Computed values

compound, space group, theory, remark, energy relative to the P3m1 order with 13% unlike pairs [meV/atom]
rhombohedral WSSe, "R3m, #160", GAM, doubtful: it includes the strain energy of another functional's geometry, -5.805